First-principles data

At the PBEsol level, orthorhombic Ir₄AgCu (space group Amm2, No. 38) shows a volume of 14.1 Å^3/atom.